Simulation summary

crystal, symmetry, case, theory, remark, result
monoclinic boron carbide (010) covered by orthorhombic calcium chloride (100), -, -, r2SCAN+rVV10, -, shortest interfacial contact distance 1.81 Å; interfacial dipole 1.23 eV
ZrFe4Si2 (zirconium iron silicide), Pnnm, (010) face, r2SCAN, -, WF 3.8 eV
tetragonal CuBS2(101) covered by rhombohedral rhodium trifluoride (01-12), -, -, r2SCAN+rVV10, -, separation work 1.36 J/m^2; shortest interfacial contact distance 1.92 Å; interfacial dipole 2.78 eV
cubic rubidium bromide (100) covered by tetragonal Ba2ZrS4(001), -, -, r2SCAN+rVV10, -, separation work 0.554 J/m^2; shortest interfacial contact distance 3.17 Å; interfacial dipole 0.628 eV
hexagonal beryllium(10-10) contact on monoclinic tantalum pentoxide (110), -, -, r2SCAN+rVV10 with HSE06 band edges, this method failed a lab check: a barrier's change between two metals on one substrate, Ec − EF at the interface 0.723 eV; EF − Ev at the interface 3.96 eV
hexagonal zinc oxide (11-20) covered by rhombohedral strontium cyanamide (01-12), -, -, r2SCAN+rVV10, -, separation work 0.884 J/m^2; shortest interfacial contact distance 2.08 Å; interfacial dipole -1.07 eV
"trigonal Ag2BaS2(0001) covered by rhombohedral NaErS2(10-14), fit 3", -, -, r2SCAN+rVV10 with HSE06 band edges, 4f levels left out, valence band lineup (NaErS2 measured from Ag2BaS2) -0.398 eV; conduction band lineup (NaErS2 measured from Ag2BaS2) 0.754 eV
TiAl(101) on ZrO2(101) (tetragonal zirconia structure), -, -, r2SCAN+rVV10 with HSE06 band edges, -, Ec − EF at the interface 1.33 eV
"orthorhombic Na2PtO2(010) covered by hexagonal titanium diboride (10-12), fit 3", -, -, r2SCAN+rVV10, this method failed a lab check: work of separation, separation work 2.01 J/m^2
orthorhombic tantalum monoboride (010) covered by hexagonal magnesium(0001), -, -, r2SCAN+rVV10, -, separation work 3.13 J/m^2; shortest interfacial contact distance 2.76 Å; ΔΦ (Mg relative to TaB) -0.490 eV
cubic gallium arsenide (100) covered by orthorhombic RbO(001), -, -, r2SCAN+rVV10 with HSE06 band edges, -, valence band lineup (RbO measured from GaAs) 0.194 eV; conduction band lineup (RbO measured from GaAs) 2.39 eV
rhombohedral magnesium titanate (0001) covered by hexagonal molybdenum diselenide (0001), -, -, r2SCAN+rVV10 with HSE06 band edges, -, valence band lineup (MoSe2 measured from MgTiO3) 1.30 eV; conduction band lineup (MoSe2 measured from MgTiO3) -2.57 eV
"orthorhombic ruthenium diarsenide (101) covered by hexagonal Pm(0001), fit 2", -, -, r2SCAN+rVV10, this method failed a lab check: work of separation, separation work 3.32 J/m^2
Ge/Si0.75Ge0.25 on Ge(110), -, -, HSE06 + SOC, -, conduction band lineup (Si0.75Ge0.25 measured from Ge) -0.305 eV; valence band lineup (Ge measured from Si0.75Ge0.25) 0.432 eV; computed band gap of Ge 0.716 eV; computed band gap of Si0.75Ge0.25 0.843 eV
Tl2ZrO3 (thallium zirconium oxide), P21/m, -, HSE06, -, computed minimum vertical gap between the valence and conduction bands 2.95 eV
In0.375Ga0.625As0.4375Sb0.5625/In0.5Al0.5As0.9375Sb0.0625 heterostructure grown on InAs0.9375Sb0.0625(001), -, -, HSE06 + SOC, -, conduction band lineup (In0.5Al0.5As0.9375Sb0.0625 measured from In0.375Ga0.625As0.4375Sb0.5625) 0.168 eV; valence band lineup (In0.375Ga0.625As0.4375Sb0.5625 measured from In0.5Al0.5As0.9375Sb0.0625) 0.431 eV; computed band gap of In0.375Ga0.625As0.4375Sb0.5625 0.276 eV; computed band gap of In0.5Al0.5As0.9375Sb0.0625 0.874 eV
hexagonal molybdenum diselenide (0001) covered by trigonal zirconium diselenide (0001), -, -, r2SCAN+rVV10, -, separation work 0.288 J/m^2; shortest interfacial contact distance 3.54 Å; interfacial dipole 0.170 eV
orthorhombic Sr2Sn(001) covered by orthorhombic palladium diselenide (001), -, -, r2SCAN+rVV10, -, separation work 1.22 J/m^2; shortest interfacial contact distance 2.63 Å; interfacial dipole 2.20 eV
"cubic silicon(100) covered by rhombohedral SnSb2Te4(0001), fit 4", -, -, r2SCAN+rVV10, -, separation work 0.895 J/m^2; shortest interfacial contact distance 2.52 Å; interfacial dipole 0.184 eV
monoclinic calcium dialuminate (100) covered by hexagonal osmium(10-10), -, -, r2SCAN+rVV10, this method failed a lab check: work of separation, separation work 1.45 J/m^2
magnesium selenide/MgTe0.3125Se0.6875 heterostructure grown on MgSe0.875Te0.125(001), -, -, HSE06 + SOC, -, conduction band lineup (MgTe0.3125Se0.6875 measured from MgSe) 0.0879 eV; valence band lineup (MgSe measured from MgTe0.3125Se0.6875) -0.759 eV; computed band gap of MgSe 3.47 eV; computed band gap of MgTe0.3125Se0.6875 2.79 eV
Fm-3m K2SiF6(110) on Pnma YScO3(001), -, -, r2SCAN+rVV10, -, separation work 0.694 J/m^2; shortest interfacial contact distance 2.34 Å; interfacial dipole -1.33 eV
rhombohedral Sb2Te2Se(0001) covered by monoclinic molybdenum dioxide (10-1), -, -, r2SCAN+rVV10, this method failed a lab check: work of separation, separation work 0.307 J/m^2
hexagonal manganese telluride (0001) covered by cubic lithium sulfide (111), -, -, r2SCAN+rVV10 with HSE06 band edges, -, valence band lineup (Li2S measured from MnTe) -0.104 eV; conduction band lineup (Li2S measured from MnTe) 3.16 eV
I-42d CdSiAs2(101) on Fm-3m GeTe(100), -, -, r2SCAN+rVV10, -, separation work 0.390 J/m^2; shortest interfacial contact distance 2.54 Å; interfacial dipole -0.0606 eV
cubic molybdenum(110) covered by orthorhombic hafnium digermanide (010), -, -, r2SCAN+rVV10, -, separation work 4.32 J/m^2; shortest interfacial contact distance 2.55 Å; ΔΦ (HfGe2 relative to Mo) -0.790 eV
TiW4 intermetallic, C2/m, -, r2SCAN, -, area of the smallest interface cell matching the AlN(0001) substrate to within 2% 75 Å²; in-plane strain for the best simple epitaxial match to (0001)-oriented AlN 13.4 %
cubic zirconium nitride (100) covered by tetragonal tin(110), -, -, r2SCAN+rVV10, -, separation work 1.40 J/m^2; shortest interfacial contact distance 2.73 Å; ΔΦ (Sn relative to ZrN) 2.37 eV
silver(100)/ML indium monoselenide junction, -, -, r2SCAN+rVV10, -, unrelaxed work of separation W_sep 0.590 J/m^2; out-of-plane spacing between the 2D layer and the electrode 2.62 Å; WF of the contact 4.31 eV; ΔE_vac on adding the sheet -0.0726 eV
Sc6Se5Si, C2/m, -, r2SCAN, -, net magnetization 0.0 Bohr magnetons per atom
In0.375Ga0.625As0.625P0.375/Al0.0625Ga0.9375As0.3125P0.6875 on GaAs(001), -, -, HSE06 + SOC, -, conduction band lineup (Al0.0625Ga0.9375As0.3125P0.6875 measured from In0.375Ga0.625As0.625P0.375) 0.280 eV; valence band lineup (In0.375Ga0.625As0.625P0.375 measured from Al0.0625Ga0.9375As0.3125P0.6875) 0.150 eV; computed band gap of In0.375Ga0.625As0.625P0.375 1.25 eV; computed band gap of Al0.0625Ga0.9375As0.3125P0.6875 1.68 eV
ZnSe0.6875S0.3125/GaP0.4375As0.5625 heterostructure grown on GaAs(110), -, -, HSE06 + SOC, this method failed a lab check: barrier for electrons, conduction band lineup (GaP0.4375As0.5625 measured from ZnSe0.6875S0.3125) 0.107 eV